Calculated properties

When alpha-platinum dioxide (P-3m1, no. 164) is calculated with r²SCAN + SOC, the spin-orbit-induced spin splitting in the valence band is 0.00 meV, the valence-band spin-splitting coefficient α is 0.00 eV Å, the spin-orbit-induced spin splitting in the conduction band is 0.00 meV and the coefficient α of the linear-in-k spin splitting in the conduction band is 0.00 eV Å.